DFT results

Zr13V2Ni12Al3 (P1, triclinic), closely spaced impurity pair | HISS | density of states within about 0.4 eV of the Fermi energy 0.493 states/eV per atom | spin polarisation of the electronic states near the Fermi level -2.72 % | net spin magnetic moment per cell 4.198 μB | max. atomic spin moment ms 2.645 μB
ordered CaPdAs0.75P0.25 (Fmm2, orthorhombic) | PET-OMat-S (machine-learned potential) | V/N 21.5 Å³/atom
α-osmium tetraphosphide (P2_1/c, monoclinic), (010) slab, 4.7 Å thick film | DFT-PBEsol | electron affinity (EA) 5.03 eV
YLuS3 (Cmcm, orthorhombic), (110) slab, 10.7 Å thick film | DFT-PBEsol | electron affinity (EA) 4.57 eV
LaZnPO (P4/nmm, tetragonal) | PET-OMAD-S (machine-learned potential) | V/N 17.5 Å³/atom
chalcopyrite copper indium disulfide (I-42d, tetragonal), Sr substituting for In, substituted fraction x = 1/8 | DFT-r2SCAN | cell length a 5.538 Å | lattice parameter c 11.32 Å | average distance from the impurity site to the 4 nearest atoms 2.778 Å | ΔV_atom/V_atom 2.310 %
Al4Ta2C5 (C2/m), neutral Al vacancy (4-fold site), 33-atom cell | DFT-PBEsol | density of states within about 0.4 eV of the Fermi energy 0.292 states/eV per atom
Pb3Sn2SeTe4 (I4/mmm, tetragonal), (100) slab, 8.9 Å thick film | HISS | ionization energy 4.89 eV